First-principles data

Compound, System, Theory, Remark, Ru 3d5/2 core-electron binding energy (CEBE) from E_F on a scale anchored to one measured line [eV], Ru 3d5/2 binding energy shift relative to the substrate peak [eV], Initial-state contribution to the Ru 3d5/2 core-level shift relative to the substrate peak [eV], Final-state relaxation term in BE(Ru 3d5/2) − BE(substrate Ru 3d5/2) [eV]
Ru(0001) (clean surface), "surface Ru atom (bonded to 9 Ru, and to Cl of the adsorbate; level with the adsorbate-free surface's top heavy atom; one of 8 alike) beside reacted MoOCl4 (split into ClMoO (on Ru) and 3 × Cl (on Ru)), coverage 0.99 per nm²", r²SCAN ΔSCF on r²SCAN+rVV10 geometries, "its lab check passed, but had no case like this; other products may be lower", 279.68, -0.32, -0.26, -0.06